bixbyite indium sesquioxide (space group No. 206), boron at an interstitial site, most stable configuration on the diffusion path / HSE06 (remark: a rival form or path lies close; not checked against measurements) / lowest principal value of the force dipole tensor at defect charge q = +3, Fermi level at the top of the valence band (positive when it dilates the crystal): 14.5 eV / second-largest principal value of the elastic dipole tensor P_ij at q = +3 with the Fermi level at the valence band edge (positive sign for expansion): 15.5 eV / largest principal value of the elastic dipole tensor in charge state +3 with the Fermi level at the VBM (positive for lattice expansion): 20.0 eV
vacancy-compensated Fe-doped Pca2₁ Hf0.5Zr0.5O2, Fe on 6.25% of cation sites and vacancies on 1.56% of O sites, cell relaxed to zero stress, single Hf15Zr15Fe2O63 SQS, all units switched together via the tetragonal structure / r2SCAN+rVV10 (remark: the tetragonal structure is distorted) / mean anion displacement between the two polarization states, relative to the cations: 0.536 Å / effective charge per anion over the polarisation reversal path: -1.96 e
anatase-phase TiO2 with 2 Nd substituted for Ti and 1 O atom removed in a cell of 16 formula units, lowest in energy of the arrangements tried, cell shape and volume relaxed, space group P1, parent anatase cell axes with a ≤ b / LDA (remark: the same calculation in r2SCAN+rVV10 missed its lab check; the cell is polar, so this may be a frozen ferroelectric's response) / polar soft-mode frequency ω_SM along a: 263 cm⁻¹ / frequency of the soft mode polarized along b: 33 cm⁻¹ / polar soft-mode frequency ω_SM along c: 349 cm⁻¹ / fractional soft-mode contribution to ε_ion along a: 0.16 / soft-mode fraction of the ionic dielectric tensor component ε_ion,bb: 0.58 / soft-mode fraction of the ionic dielectric tensor component ε_ion,cc: 0.07
gas-phase OH⁺ formation via e⁻ + ZrO(OH)2 → ZrO(OH) + OH⁺ + 2e⁻ / r2SCAN-D4//ωB97X-D3(BJ) (remark: not checked against measurements) / 0 K thermochemical threshold energy: 18.08 eV
sinoite (disilicon dinitride oxide), substitutional antimony on the silicon site, net charge -1 e / r2SCAN / Bader charge of one N atom 3.9 Å from the defect center: -2.31 e
gas-phase dissociative electron attachment e⁻ + Ta(NtBu)(NEt2)3 → Ta(NEt2)3 + NtBu⁻ / B2GP-PLYP-D3(BJ)//ωB97X-D3(BJ) (remark: not checked against measurements) / 0 K thermochemical threshold energy: 6.29 eV
hydrogen-passivated Si0.5Ge0.5(100)-2×1 surface (one H on each dimer atom), Sn atom (in C6H18N3Sn; bonded to 3 N, and to Ge of the surface) of reacted Sn(NMe2)4 (split into C6H18N3Sn (on Ge) and C2H6N (on Si)), areal coverage of 0.82 per square nanometer / PBEsol ΔSCF on r2SCAN+rVV10 geometries (remark: its lab check passed, but had no case like this; one random arrangement of the alloy; its calibration, in a metal, may not carry over; other products may be lower) / Sn 3d5/2 BE (vs. E_vac of the adsorbate-free surface, one-point calibration to experiment): 490.17 eV
the reaction SiHF* → SiF* + H* on Rh(111) / rev-vdW-DF2 (remark: the saddle is mainly another motion than the bond's breaking) / length of the breaking Si-H bond in the transition state: 1.51 Å / modulus of the imaginary harmonic frequency of the transition structure on a rigid slab: 38 cm⁻¹ / net charge on the adsorbate at the saddle point (Bader partitioning): 0.58 e / E_ZPE(TS) − E_ZPE(IS): -0.01 eV
Si(100)-(2×1), with one H on each dimer atom, band of the bend of SiH bonded to three Si (6 modes per cell) at the reacting site after the step Si-H* + SiCl4 → Si-SiCl3* + HCl, 1.2 nm² cell / PBEsol (remark: not checked against measurements; the product may have lower forms; rough, from few k-points) / sum of the two in-plane components of the infrared intensity per cell: 1700 km/mol
carbon-depositing step CNH2* → NH2* + C* on mixed aluminum/iridium-terminated IrAl(110) / harmonic transition-state theory on RPBE//rev-vdW-DF2 (remark: the surface itself rearranges) / base-10 logarithm of the forward reaction rate constant in s⁻¹ at 200 °C: -4.4 / base-10 logarithm of the forward reaction rate constant in s⁻¹ at 300 °C: -1.3 / base-10 logarithm of the forward reaction rate constant in s⁻¹ at 400 °C: 0.8 / log10(k_rev/s⁻¹) at 300 °C, per site at unit coverages: 10.4
disordered RuO2 layer on Ru(0001), with 3.8 OH per nm² (a model of ruthenium's native oxide), reaction H2 → H* + H*, 1.57 nm² cell / r2SCAN+rVV10 (remark: not checked against measurements; one patch of a glass that a learned potential made) / reaction energy from the separated reactants to the adsorbed products: -0.72 eV
cubic scandium(III) oxide (space group No. 206), sodium at an interstitial site / r2SCAN with HSE06 band edges (remark: a lower state may be missing; the carriers may be the host's own) / zero-phonon line for hole capture in charge state 0: 4.92 eV / Franck–Condon shift for hole capture at charge 0: 1.08 eV / ⟨ħω⟩ (h⁺ capture, initial q = 0): 60 meV / lower bound to the Huang-Rhys S factor for hole capture at a centre in charge state 0: 17.9 / ΔE_b (classical, nonradiative hole capture, q = 0): 3.43 eV / PL FWHM (300 K, hole capture, initial charge 0): 0.66 eV
bare ruthenium(0001), reaction Ru(dmbd)(CO)3 → Ru(dmbd)(CO)3* (between the inhibitors; Ru(dmbd)(CO)3 = tricarbonyl(2,3-dimethylbutadiene)ruthenium) at a full inhibitor layer of butanal (bound by butanal → C4H7O* + ½ H2; 3.8 per nm²), less one molecule per cell,, in-plane cell area 1.57 nm² / r2SCAN+rVV10 (remark: not checked against measurements; the inhibitors move aside, over an unknown barrier; the top may be a constrained point on the way into the layer) / ΔE_TS (vs. separated reactants): 0.10 eV / E_a from the adsorbed state: 1.32 eV
Rh_6 cluster adsorbed on Pt(111), unreacted with the surface / r2SCAN+rVV10 (remark: this method missed its lab check; includes a change of the slab's own moment; its magnetic state differs between methods) / energy of the heaped or upright form less the flat-lying form: 0.75 eV
Cl_Ti in C49-TiSi2(021) (Si termination, site depth 4.5 Å), axes a < c < b, Cl relaxes off the site / RPBE on rescaled rev-vdW-DF2 geometries (remark: the same calculation in rev-vdW-DF2 missed its lab check on pure metals; the real surface would probably be partly covered by its own adatoms; a host atom moved far off its site) / substitution energy of Cl for Ti (Cl referenced to gas-phase HCl minus ½ H2, Ti to solid Ti): 5.84 eV
rhombohedral Au4Ca3 (space group No. 148), r2SCAN lattice parameters and atomic positions / LAK + Boltzmann transport with a constant relaxation time (remark: the same calculation in r2SCAN missed its lab check on Hall coefficients for a constant mean free path) / ordinary Hall coefficient for B ∥ a and ω_cτ ≪ 1 at 295 K (R_H < 0 for electrons): -2.28 ×10⁻¹⁰ m³/C / low-field ordinary Hall coeff. (295 K, B ∥ c, n-type negative): -4.54 ×10⁻¹⁰ m³/C / ordinary ⟨R_H⟩ (295 K, B → 0, orientation average): -3.03 ×10⁻¹⁰ m³/C
bare copper(111), reaction Hf(NMe2)4 → Hf(NMe2)3* + NMe2* (Hf(NMe2)4 = tetrakis(dimethylamido)hafnium) at a full inhibitor layer of butyl(dimethylamino)dimethylsilane (bound by SiMe2(nBu)(NMe2) → SiC8H20N* + ½ H2; 1.3 per nm²), surface cell area 1.48 nm², p = 10 Pa / transition-state theory on r2SCAN+rVV10 (remark: not checked against measurements; an unconfirmed saddle; the inhibitors move aside, over an unknown barrier; the product can fall back, so it assumes a further step that takes 1 s; with estimated vibrations) / log10 of the net rate per site in s⁻¹ at 150 °C, for this reaction in the absence of competing ones: -22.1 / log10 of the net rate per site in s⁻¹ at 250 °C, for this reaction in the absence of competing ones: -21.4 / log10 of the net rate per site in s⁻¹ at 350 °C, for this reaction in the absence of competing ones: -20.9
low-density amorphous structure of InGaZnO4 at 5.24 grams per cubic centimetre, O atom (of a hydroxyl; neighbours Ga at 2.09 Å (which has 5 O), Ga at 2.10 Å (5 O), Zn at 2.15 Å (4 O); H at 0.968 Å; 0.97 Å from the defect) at interstitial H (charge +1; as a hydroxyl; nearest metals Ga at 2.4 Å, Ga at 2.5 Å, Ga at 2.5 Å, Ga at 2.6 Å and Zn at 2.8 Å), 1 eV broadening, energies calibrated against the measured ZnO peak / LAK with a full core hole on r2SCAN geometries (remark: such values missed their lab check; a learned potential made the glass) / X-ray absorption onset E_onset at the O K edge (0.25 Mb criterion): 533.70 eV / normalized first moment of the O K-edge XAS spectrum over 528–548 eV: 539.52 eV / oxygen K-edge absorption peak energy (1st of 2 peaks): 535.8 eV / photon energy of O K-edge absorption peak 2 of 2: 542.5 eV
a-HfO2 on monolayer WSe2, model's 31 O atoms bonded to four Hf in the amorphous HfO2 in a stack / PBEsol on HSE06+D3(BJ) geometries (remark: atoms' shifts narrowly missed their lab check; one small model of the interface) / mean initial-state ΔBE(O 1s) relative to the a-HfO2 interior average: 0.06 eV / lowest initial-state contribution to the oxygen 1s chemical shift from the mean peak position inside the amorphous HfO2: -0.65 eV / highest initial-state O 1s CLS from the average line in the interior of the amorphous HfO2: 0.61 eV
ZrCl4 adsorbed on θ-TaN(0001) terminated by a complete layer of NH at the sites of the next N, not dissociated, surface concentration 1.12E14 cm-2 / vdW-DF2 (remark: not checked against measurements; an idealized termination) / adsorption energy E_ads (negative = exothermic): -0.54 eV
transition state of the gas-phase reaction Ru(EtCp)2 + Si(NH2)4 → Ru(NHSi(NH2)3)(EtCp) + EtCpH, singlet path; second reactant: a molecular model of an amino group; surface modeled: silicon nitride; EtCpH: 1-ethylcyclopentadiene / ωB97X-D3(BJ) (remark: another of the model's groups binds in the highest saddle, which may lie too low) / unsigned imaginary frequency ν_i: 1300 cm⁻¹ / ruthenium–nitrogen interatomic distance for the additional bond joining the reactants: 2.19 Å / Ru-N Mayer bond order (extra bond between the reactants): 0.41 / Hirshfeld partial charge summed over the first reactant's atoms: -0.01 e
gas-phase reaction AlH2(EtCp) → AlH2(CH3) + cyclo[C(CH2)CHCHCHCH] / CCSD(T)//PBE0-D3(BJ) (remark: not checked against measurements) / enthalpy of reaction at 298 K: 149.5 kJ mol⁻¹
interstitial oxygen in amorphous indium gallium zinc oxide (In:Ga:Zn = 5:1:6), at a site where it rests at charge 0 as a peroxide ion, with O bonded to Zn at 1.97 Å, Zn at 1.99 Å, and O bonded to In at 2.15 Å, In at 2.24 Å / HSE06 (remark: a learned potential made the glass; not checked against measurements, and a related check on crystals missed; one site in one model) / E(0/2−) - E_VBM: 1.80 eV
monoclinic hafnium dioxide (space group No. 14), substitutional silver on the hafnium site, M_tot = 1 μ_B at q = -2, M_tot = 0 μ_B at q = -3 / DD-r2SCAN (remark: the host also self-traps holes; such values missed their lab check) / vertical emission energy for radiative hole capture at charge state -3: 2.27 eV / E_opt (vertical), hole photoionization to the valence band from charge -2: 4.72 eV
isolated neutral Sc–Au atom pair, most stable electronic state found within the spin-unrestricted approach / scalar-relativistic r2SCAN / number of spin-up minus spin-down electrons with the atoms 0.7 Å apart: 2 / number of spin-up minus spin-down electrons with the atoms 0.8 Å apart: 2 / number of spin-up minus spin-down electrons with the atoms 0.9 Å apart: 2 / number of spin-up minus spin-down electrons with the atoms 1 Å apart: 2 / number of spin-up minus spin-down electrons with the atoms 1.1 Å apart: 2 / number of spin-up minus spin-down electrons with the atoms 1.2 Å apart: 2
aqueous conversion of [VOF4(H2O)]²⁻ (octahedral, doublet) to [VOF4]²⁻ (trigonal bipyramidal, doublet), reaction balanced with liquid water / ωB97M-V/SMD//B3LYP-D4 with 12 explicit outer waters and a learned potential's vibrations (remark: not checked against measurements; unsure by about 10 kJ/mol) / ΔG° at 25 °C: 5.0 kJ mol⁻¹
interstitial H near the SiO2/4H-SiC interfaces on both polar faces, 0.3 Å into the amorphous SiO2 from interface 2, the C face, (000-1), of 4H-SiC against SiO2, bonded to 1 C + 1 Si at charge +1, bonded to 1 Si at charge -1 / TASK (remark: one site in one model; the same calculation in HSE06 missed its lab check) / trap energy E_T − E_V for the +1/0 transition, with E_V of 4H-SiC: 1.36 eV
vacancy-compensated Y-doped Pca2₁ HfO2, Y on 12.5% of cation sites and vacancies on 3.12% of O sites, (001) film, biaxial strain ε = 0%, one quasi-random cation arrangement in a Hf28Y4O62 cell / r2SCAN (remark: not checked against measurements) / mean static k value at fixed strain: 22.0 / κ along the surface normal of the film (static, fixed strain): 24.0 / mean electronic dielectric constant: 4.56 / ε_a at fixed strain (static, long axis): 19.2 / strain-clamped static dielectric constant ε_bb: 22.7 / low-frequency dielectric constant along [001], the polar axis, at constant strain: 24.0
a-TiO2 (4.1 OH/nm²), reaction C5H13O2Si* + H* → C3H8 + C2H6O2Si* at a full inhibitor layer of trimethoxy(propyl)silane (bound by Si(nPr)(OMe)3 + H* → SiC5H13O2* + CH4O; 2.0 per nm²), in-plane cell area 1.46 nm² / rev-vdW-DF2//r2SCAN+rVV10 (remark: r2SCAN+rVV10 missed its lab check on layers' densities and losses; a higher saddle may lie on the way; one patch of a glass that a learned potential made; other bonds change too) / kinetic barrier: 1.88 eV
HI on Ir(111) precovered with 0.25 ML O in fcc sites, (2×2) cell, not dissociated, surface concentration 0.98E14 cm-2 / r2SCAN+rVV10 (remark: at best metastable, as a reacted form is lower in r2SCAN+rVV10) / adsorption-induced deformation energy of the surface: 0.08 eV / distortion energy of the adsorbate, E_dist,ads: 0.01 eV / interaction term of the adsorption energy, with adsorbate and surface in their deformed geometries: -1.11 eV / nonlocal dispersion contribution to the adsorption energy: -0.34 eV / change in zero-point vibrational energy on adsorption: 0.04 eV / top harmonic vibrational wavenumber of the adsorbate: 2133 cm⁻¹
the gas-phase dissociative ionization e⁻ + Ni(CO)3(PMe3) → Ni(CO)3 + PMe3⁺ + 2 e⁻ / PBE0-D3(BJ)//ωB97X-D3(BJ) (remark: not checked against measurements) / 0 K thermochemical threshold energy: 9.04 eV
Ca and Hf co-doped wurtzite AlN (16.7% and 16.7% of cation sites, respectively), (0001) film, biaxial strain ε = -2%, one quasi-random cation arrangement in an Al32Ca8Hf8N48 cell / PBEsol (remark: the same calculation in r2SCAN+rVV10 missed its lab check) / ε_xx^∞ (x ⊥ c): 5.42 / ε_∞,∥: 5.62